DFT results

At the r2SCAN with HSE06 band edges level, Fe_Al in GaAl₇N₈ (space group Cm, #8) (ordered alloy, Wyckoff position 2a, coordinated by 4 N at an average distance of 1.90 Å) (remark: a charge may not be stable; this method missed its lab check) shows a highest stable charge q of 2 e.